Si [Fd-3m], ordered alloy with arsenic at a site fraction x = 1/8 on the silicon sublattice, neutral Si7As cell of symmetry P-43m, in shear on (111) along [11-2], other stresses relaxed
functional: r2SCAN meta-GGA
strain normal to the shear plane at 42% shear strain: -0.7 %
strain normal to the shear plane at 45.5% shear strain: -1.7 %
strain normal to the shear plane at 49% shear strain: -2.7 %
strain normal to the shear plane at 52.5% shear strain: -2.4 %

Au [Fm-3m], in shear on (001) along [100], other stresses relaxed
functional: r2SCAN meta-GGA
strain normal to the shear plane at 1.4% shear strain: 0.0 %
strain normal to the shear plane at 3.5% shear strain: 0.5 %
strain normal to the shear plane at 4.4% shear strain: 0.8 %
strain normal to the shear plane at 5.2% shear strain: 1.1 %
strain normal to the shear plane at 5.9% shear strain: 1.4 %
strain normal to the shear plane at 6.5% shear strain: 1.7 %